First-principles data

As measured, unstrained Mg2SiO4 (forsterite, olivine, Pnma) has a band gap of 8.8 eV (approximate). At the HSE06 level, Mg2SiO4 in P-3m1 (-2.25% uniaxial strain along [1-100]) shows a calculated lowest direct bandgap of 6.693 eV and a median of the optical transition energies of 14.42 eV.
At the r2SCAN level, Fe1 Ge4 La2 Pd1 in Amm2, #38 (FM spin arrangement) shows an a-axis lattice constant of 4.334 Å, a cell length b of 4.453 Å, a length of lattice vector c of 17.17 Å, a D_calc of 7.324 g/cc and a mean NN distance of 2.641 Å.